r²SCAN predicts that Re₁₇Fe₁₂ (space group I4̄3m) has a shear modulus G of 77 GPa and a Young's modulus of 213 GPa.
r²SCAN gives Ag₄HgI₆ (space group Cc) a shear modulus G of 5 GPa and a Young's modulus of 14 GPa.
r²SCAN predicts that FeSi-type CrSi (no spin) has a shear modulus G of 134 GPa and a Young's modulus of 335 GPa. When CrSi (P213) is measured, the Young's modulus is 269.78 GPa.
r2SCAN+rVV10 predicts that Y₇Cu₃Te₁₂ (space group P1) has a shear modulus G of 23 GPa and a Young's modulus of 58 GPa.
PBEsol predicts that AlNb₃N₄ (space group Pm3̄m) has a shear modulus G of 74 GPa and a Young's modulus of 206 GPa.
r2SCAN+rVV10 predicts that ordered GeTe₀.₈Se₀.₂ (space group I4/mmm) has a shear modulus G of 45 GPa and a Young's modulus of 106 GPa.
r²SCAN gives Ac₆NpO₁₂ (space group R3̄) a shear modulus G of 48 GPa and a Young's modulus of 126 GPa.
r²SCAN gives Zr₄C₃N (space group R3̄m) a shear modulus G of 181 GPa and a Young's modulus of 433 GPa.
r²SCAN gives KNd₂S₃ (space group P6₃/mmc) a shear modulus G of 31 GPa and a Young's modulus of 79 GPa.
r²SCAN gives schafarzikite-type MgSb₂O₄ a shear modulus G of 24 GPa and a Young's modulus of 64 GPa.
r²SCAN predicts that Na2Pb(BO3)2 (space group R-3) has a shear modulus G of 42 GPa and a Young's modulus of 107 GPa.
r²SCAN gives MoNiB2 (space group Pnma) a shear modulus G of 161 GPa and a Young's modulus of 411 GPa.
r2SCAN+rVV10 gives RbIn (space group R3̄m) a shear modulus G of 3 GPa and a Young's modulus of 9 GPa.
r²SCAN gives V₃Zn (space group Cmmm) a shear modulus G of 47 GPa and a Young's modulus of 126 GPa.
r2SCAN+U gives La₅Mo₂O₁₂ (space group C2) a shear modulus G of 51 GPa and a Young's modulus of 135 GPa.
r2SCAN+rVV10 predicts that ordered CuGa₀.₅Al₀.₅Te₂ (space group I4̄) has a shear modulus G of 28 GPa and a Young's modulus of 72 GPa.
r²SCAN predicts that W₁₇O₄₇ (space group P2/m) has a shear modulus G of 92 GPa and a Young's modulus of 236 GPa.
r2SCAN+rVV10 gives BaCaMgAs₂ (space group Cmc2₁) a shear modulus G of 30 GPa and a Young's modulus of 75 GPa.
PBEsol gives Bi₂₄V₂O₄₁ (space group P222) a shear modulus G of 29 GPa and a Young's modulus of 73 GPa.
r²SCAN gives Sc₂GeO₅ (space group C2/c) a shear modulus G of 58 GPa and a Young's modulus of 151 GPa.
r²SCAN predicts that AcH2 (space group Fm-3m) has a shear modulus G of 33 GPa and a Young's modulus of 83 GPa.
r2SCAN+rVV10 gives AgIn₃As₂S₂ (space group P4̄m2) a shear modulus G of 19 GPa and a Young's modulus of 53 GPa.
r2SCAN+rVV10 predicts that AgSbTe₂ (space group R3̄m) has a shear modulus G of 21 GPa and a Young's modulus of 56 GPa.
r²SCAN predicts that CuBS₂ (space group I4̄2d) has a shear modulus G of 69 GPa and a Young's modulus of 175 GPa.